Computed values

cubic Al3InAs4 (P-43m), interstitial Cr, ordered phase of the alloy by DD-RSH-CAM => d_min(Cr–As), q = +2 2.54 Å, d_min(Cr–As), q = +1 2.60 Å, d_min(Cr–As), q = 0 2.59 Å